Computed values

B substituting for Si at the Σ3 (112)[1-10] symmetric tilt grain boundary in diamond-cubic Si, in charge state -1, with 1.45 nm² of boundary area per solute atom by DFT-PBEsol (remark: not checked against measurements; no finite-size charge correction; its zero is rough, as the thin grains aren't like the bulk) => impurity segregation energy from substitutional solution in bulk silicon, energetically most favourable site (negative if bound) -0.22 eV